Simulation summary

With transition-state theory on r2SCAN+rVV10, we obtain for HfCl4 adsorbed on a full inhibitor layer of 1,3-dimethylimidazol-2-ylidene (bound by IMe + H* → C5H9N2*; 0.7 per nm²) on non-crystalline SiO2 with 4.1 surface OH groups per square nanometer (1.45 nm² cell, gas at 10 Pa) (remark: not checked against measurements; one patch of a glass that a learned potential made; the slab has a lower form; with estimated vibrations) a log10 of the equilibrium fractional coverage by the intact molecule, ignoring reactions (250 °C) of 0.0.